Q: What does r2SCAN+rVV10 give for the band of the umbrella of CH3 bonded to C (mixed with the wag of CH2 bonded to C and N; 5 modes per cell) at the reacting site after the step Hf(NEtMe)4 → Hf(NEtMe)3* + NEtMe* on clean p(2×2)-reconstructed Si(100) surface with asymmetric dimers (computational cell 1.2 nm² in area) (remark: the product may have lower forms)?
A: The intensity-weighted centroid of the harmonic frequencies is 1377 cm^-1 and the harmonic frequency ω of the deuterated analog (D for H) is 1120 cm^-1.

Q: What does rev-vdW-DF2 give for the band of the symmetric C-H stretch of CH3 bonded to N (2 modes per cell) at the reacting site after the step O-H* + SiMe3(NMe2) → O-SiMe2(NMe2)* + CH4 on a-SiO2 surface at a coverage of 4.1 OH/nm² (computational cell 1.5 nm² in area) (remark: such values missed their lab check in r2SCAN+rVV10; one small patch, and a learned potential made the glass; the product may have lower forms)?
A: The intensity-weighted centroid of the harmonic frequencies is 2905 cm^-1.